{"formula": "GaIrTaLi", "sg": "F-43m", "xc": "r2SCAN+rVV10", "density [g/cm³]": 13.16, "energy above the lowest-energy combination of other phases [meV atom⁻¹]": -101, "E_coh per atom [eV/atom]": 5.79}